Compound; Symmetry; Case; Functional; Remark; Result
monoclinic HfO2; P21/c; interstitial Ag, in the lowest form on its migration path; HSE06; "a rival form or path lies close; not checked against measurements"; "relaxation volume for q = +2, EF at the VBM 11.7 Å^3; relaxation volume in charge state +2 with the Fermi level at the conduction band minimum 11.8 Å^3"
SiO2/Si(110) stack; -; "O atom (bonded to 2 Si at 1.63 to 1.64 Å with an angle of 121°; 2.8 Å from the defect's centre; 2.1 Å into the amorphous SiO2 from the interface) at an O vacancy (charge 0; 2.5 Å into the amorphous SiO2 from the interface) in a stack"; r2SCAN ΔSCF on HSE06 geometries; "atoms' shifts narrowly missed their lab check; one small model of the interface"; O 1s BE shift vs. the same atom without the defect -0.38 eV
(0001) surface of β-Si3N4 covered with 6.0 F/nm² and 6.0 NH/nm²; -; 1.50 nm² surface cell; HSE06//r2SCAN+rVV10; -; "E_VBM − E_vac for the upper half of the slab -6.92 eV; conduction band edge of the slab's upper half on the absolute (vacuum) scale -0.90 eV"
a 6-atom Ru cluster on α-cristobalite SiO2(101) with 4.9 F per nm²; -; lowest form found, unreacted with the surface; HSE06+D3(BJ)//r2SCAN+rVV10; "the same calculation in r2SCAN+rVV10 missed its lab check; rests on an intact structure that is metastable against reacting with the surface; the program warned about an electronic state"; "energy per atom to break the cluster up completely into isolated adatoms on the surface 2.52 eV; cohesive energy per atom of the adsorbed cluster, including its bonding to the surface, vs. free atoms (positive = bound) 2.81 eV; fragmentation energy into adsorbed clusters of 4 and 2 atoms 4.98 eV"
wz-AlN with a cation-site Sc concentration of 8.33%; -; cell and ions relaxed to zero stress, one Al44Sc4N48 SQS cell, single ferroelectric domain; HSE06; -; "C11 378 GPa; C12 144 GPa; C13 119 GPa; C33 327 GPa; C44 117 GPa"
InGaZnO4; P2/m; V_O-V_Zn associate, cation-ordered structure, O site coordinated by 2 Ga + 2 Zn (mean distance 1.99 Å), total magnetic moment 1 μB for q = +1 and 0 μB for q = 0; r²SCAN; "one charge is never the lowest (negative U); this method missed its lab check"; "(+/0) thermodynamic transition level above the valence band edge 0.00 eV; (+/0) thermodynamic transition level below the conduction band edge 1.79 eV"
BN; F-43m; Fe_B, neutral defect with 5 unpaired electrons; PBEsol; -; "interatomic separation r(Fe-N) for the 4 N atoms closest to Fe 1.80 Å; k_stretch(Fe–N) for the 4 nearest N atoms 22.1 eV/Å²"
amorphous SiO2 with one OH group to six Si (modelled as Si36O75H6); -; one CH4 molecule, at one cell's bottleneck, in a ring of 10 Si and 10 O atoms, centred 2.37 Å from the nearest atom of the undisturbed glass, closest contact H to O 2.02 Å, at the transition state; r2SCAN+rVV10; the glass is a bond-switching model; "13th highest harmonic vibrational wavenumber of the guest in the rigid glass 190 cm-1; 14th highest harmonic vibrational wavenumber of the guest in the rigid glass 180 cm-1"
RhP3; Im-3; r2SCAN structure; PBEsol; its Fermi surface is small, so slight doping could change this greatly; ρλ at constant λ 173 ×10⁻¹⁶ Ω m²
gas-phase dissociation CoCp(CO)⁻ → Co(CO)⁻ + Cp; -; -; ωB97M-V//ωB97X-D3(BJ); "not checked against measurements; spin-contaminated"; reaction energy for dissociation at 0 K 4.03 eV
the reaction Ti(N(CH3)2)* → Ti* + N(CH3)2* on Al-terminated γ-TiAl(110); -; -; harmonic transition-state theory on optB88-vdW//rev-vdW-DF2; the same calculation in rev-vdW-DF2 missed its lab check on barriers; "log10 of the forward rate coefficient in s⁻¹ at 200 °C 2.0; log10 of the forward rate coefficient in s⁻¹ at 300 °C 3.9; log10 of the forward rate coefficient in s⁻¹ at 400 °C 5.2; base-10 logarithm of the per-site reverse rate constant in s⁻¹ at 300 °C and unit coverages 9.3"
gas-phase dissociative electron attachment e⁻ + Co(CO)(NO)(NCMe) → Co(CO)(NCMe) + NO⁻; -; NCMe: acetonitrile; B2GP-PLYP-D3(BJ)//ωB97X-D3(BJ); "not checked against measurements; the double hybrid and the other functionals disagree; spin-contaminated"; thermodynamic energy threshold E_thr at 0 K 0.65 eV
bare, unpassivated (110) RuAl; -; O atom (bonded to H and Si, and to Ru of the surface) of intact adsorbed SiMe3(OH), adsorbate coverage of 1.00 per nm²; RPBE ΔSCF on r2SCAN+rVV10 geometries; not checked against measurements; core-level O 1s binding-energy shift (relative to O bonded to H and Si in gaseous SiMe3(OH), after adding the adsorbate-free surface's work function) -0.84 eV
amorphous 1:2:1 indium-gallium-zinc oxide; -; "Ga atom (neighbours O at 1.84, 1.84 and 1.86 Å; H at 1.66 Å; nearest metal In at 3.01 Å; 1.66 Å from the defect) at an O vacancy holding one H (charge +1; as H on metal; the missing O was bonded to 1 In, 1 Ga and 1 Zn; nearest metals Ga at 1.8 Å, In at 2.1 Å, Zn at 2.5 Å, Ga at 2.8 Å and Zn at 3.4 Å)"; r²SCAN; "such values missed their lab check; a learned potential made the glass"; "gallium-71 quadrupolar coupling C_Q 13.3 MHz; asymmetry parameter of the nuclear quadrupole interaction 0.58"
4H-SiC; P63mc; B_i, net spin moment: 1 μB for charge 0, 0 μB for charge -1; DD-r2SCAN; "one charge is never the lowest (negative U); such barriers missed their lab check, and real ones can be far lower"; "classical electron trapping barrier from configuration-coordinate potential energy curves, defect charge 0 before capture 0.00 eV; Marcus barrier for electron capture in charge state 0 0.01 eV; Marcus barrier for hole capture in charge state -1 0.72 eV"
gas-phase dissociation Mo(NtBu)Me2 → MoMe2 + NtBu; -; -; B2GP-PLYP-D3(BJ)//ωB97X-D3(BJ); not checked against measurements; ΔE_diss(0 K) 4.80 eV
CH* on Ru(0001) at a CH precoverage of 9.8 nm⁻²; -; surface cell area 1.02 nm²; r2SCAN+rVV10//rev-vdW-DF2; the same calculation in rev-vdW-DF2 missed its lab check on clean surfaces; "E_form using CH4 gas and H2 gas as references 0.89 eV; coverage-induced change in adsorption energy from the clean surface (positive if weaker) 0.44 eV"
the gas-phase dissociative electron attachment e⁻ + OsMe2 → OsMe⁻ + CH3; -; -; PBE0-D3(BJ)//ωB97X-D3(BJ); "not checked against measurements; a ground state's spin is unsure"; thermodynamic energy threshold E_thr at 0 K 1.71 eV
β-phase ZrF4(100); -; ligand transfer F* + HCl → Cl* + HF, which hands Cl to a top Zr atom (originally bonded to 6 F), 1.54 nm² surface cell; ωB97M-V//r2SCAN+rVV10; "r2SCAN+rVV10 missed its lab check on barriers; a barrierless path may exist"; "forward activation barrier starting from the adsorbed reactant 0.68 eV; ΔETS (relative to the separated reactants) 0.08 eV; barrier for the reverse step, starting from the adsorbed products 0.28 eV; effective barrier including desorption, defined as the largest rise from any state to a later state 0.87 eV"
H/Ge(100)-(2×1) at 1 ML coverage (one H on each dimerized Ge); -; "band of the skeletal bend at Ge bonded to three Ge and N (mixed with the torsion of CH3 bonded to N; motion of the slab's own bonds; one mode per cell) at the reacting site after the step Ge-H* + SiMe3(NMe2) → Ge-NMe2* + SiHMe3, cell area 1.3 nm²"; r2SCAN+rVV10; the product may have lower forms; assigned motion's contribution to the vibrational band 28 %
reaction AlI* → Al* + I* on Al-terminated θ-CuAl2(001); -; -; harmonic transition-state theory on RPBE//rev-vdW-DF2; -; "log10 of the forward rate coefficient in s⁻¹ at 200 °C 11.2; log10 of the forward rate coefficient in s⁻¹ at 300 °C 11.4; log10 of the forward rate coefficient in s⁻¹ at 400 °C 11.5; base-10 logarithm of the per-site reverse rate constant in s⁻¹ at 300 °C and unit coverages 9.7; log10 of the reactive sticking coefficient at 300 °C 0.0"
the gas-phase reaction ZnH(SiH3) → Zn + SiH4; -; -; ωB97M-V//PBE0-D3(BJ); "not checked against measurements; spin-contaminated"; "one-step enthalpic barrier at 298 K 271.7 kJ mol⁻¹; one-step Gibbs energy of the transition state relative to the reactants at 298 K and 1 bar 269 kJ mol⁻¹; one-step Gibbs energy of the transition state relative to the reactants at 500 K and 1 bar 267 kJ mol⁻¹; one-step Gibbs energy of the transition state relative to the reactants at 700 K and 1 bar 266 kJ mol⁻¹"
Mo(110), with half a layer of O in threefold hollows (2×1); -; "surface O atom (bonded to H and 3 Mo; 0.2 Å above the adsorbate-free surface's top heavy atom) beside reacted hexafluoroacetylacetone (enol) (split into C5HF6O2 (on Mo) and H (on O)), coverage 0.89 per nm²"; r2SCAN+rVV10; other products may be lower; "r(O-H) 0.97 Å; length of the shortest oxygen–molybdenum bond 2.11 Å; maximum bond distance r_max(O–Mo) 2.23 Å"
polar orthorhombic (Pca21) HfO2 with Zr on 25% of the cation sites; -; stress-free, one quasi-random Hf24Zr8O64 cell, uniform polarization reversal through the tetragonal structure; r²SCAN; not checked against measurements; "energy barrier to polarisation reversal, ΔEb 72.5 meV per formula unit; energy difference between the reversed and initial states at fixed dopant positions -0.1 meV per formula unit; Ps = ΔP/2 along the c axis 52.1 μC/cm2"
isolated system of one neutral molybdenum atom and one neutral tin atom; -; lowest electronic state found, head-on collision, vs. center-of-mass energy; scalar-relativistic CCSD(T); not checked against measurements; r_min(E = 3000 eV) 0.501 Å
pristine (100) surface of TiN; -; reaction HfCp(NMe2)3 → Hf(C5H5)(NMe2)2* + NMe2* (HfCp(NMe2)3 = (cyclopentadienyl)tris(dimethylamido)hafnium), supercell area 1.16 nm², p_gas = 10 Pa; transition-state theory on optB88-vdW//r2SCAN+rVV10; "r2SCAN+rVV10 missed its lab check on sticking probabilities; a higher saddle may lie on the way; crowded by its periodic images; the product can fall back, so it assumes a further step that takes 1 s"; "log10 of the net turnover frequency in s⁻¹ at 150 °C, neglecting competing reactions 1.7; log10 of the net turnover frequency in s⁻¹ at 250 °C, neglecting competing reactions -0.1; log10 of the net turnover frequency in s⁻¹ at 350 °C, neglecting competing reactions -3.2; log10 of the net turnover frequency in s⁻¹ at 450 °C, neglecting competing reactions -5.5"
wurtzite-structure AlN containing 33.3 at.% magnesium and 16.7 at.% tantalum relative to total cations; -; cell and ions relaxed to zero stress, one Al24Mg16Ta8N48 SQS cell, single ferroelectric domain; PBEsol; not checked against measurements; "piezoelectric tensor element e31 -0.61 C/m2; piezoelectric tensor element e15 -0.19 C/m2; thin-film piezoelectric stress constant e31,f (clamped) -4.01 C/m2"
an isolated pair of neutral Si and Tl atoms; -; lowest electronic state found, head-on collision, by centre-of-mass energy; scalar-relativistic MP2; "not checked against measurements; lacks spin-orbit coupling, which matters here"; "r_min(E = 1 eV) 1.945 Å; r_min(E = 3 eV) 1.817 Å; r_min(E = 10 eV) 1.596 Å; r_min(E = 30 eV) 1.348 Å; r_min(E = 100 eV) 1.069 Å"
SiCl2I2 adsorbate on the Si termination of TiSi(210) (axis convention b < c < a); -; -; rev-vdW-DF2; "this method missed its lab check on binding energies; an adsorbate has partly split; some starts fell apart, so it may be short-lived"; "Gibbs adsorption energy within the harmonic approximation at 200 °C and 10 Pa -0.77 eV; Gibbs adsorption energy within the harmonic approximation at 300 °C and 10 Pa -0.51 eV; Gibbs adsorption energy within the harmonic approximation at 400 °C and 10 Pa -0.25 eV"
amorphous 4:1:1 indium-gallium-zinc oxide; -; In atom (bonded to 5 O at 2.03 to 2.41 Å), quenched sample no. 3, free of defects; LAK on r2SCAN geometries; "such values missed their lab check, which had only other elements; a learned potential made the glass"; quadrupole coupling constant C_Q of ¹¹⁵In -324 MHz
CH3C(CH2)NH(ads) → CH3C(CH2)N(ads) + H(ads) on NiSi(111) with mixed Ni/Si termination; -; -; harmonic transition-state theory on optB88-vdW//rev-vdW-DF2; the same calculation in rev-vdW-DF2 missed its lab check on barriers; "log10 of the forward rate coefficient in s⁻¹ at 200 °C -0.7; log10 of the forward rate coefficient in s⁻¹ at 300 °C 1.7; log10 of the forward rate coefficient in s⁻¹ at 400 °C 3.4; base-10 logarithm of the per-site reverse rate constant in s⁻¹ at 300 °C and unit coverages -0.4"
an isolated pair of neutral Rb and Cs atoms; -; lowest electronic state found, relative to the separate atoms; scalar-relativistic PBE0; not checked against measurements; "pair potential V(r) at r = 0.35 Å 7983.7 eV; pair potential V(r) at r = 0.4 Å 5474.8 eV; pair potential V(r) at r = 0.45 Å 3900.5 eV; pair potential V(r) at r = 0.5 Å 2888.7 eV; pair potential V(r) at r = 0.6 Å 1688.9 eV; pair potential V(r) at r = 0.7 Å 1008.9 eV"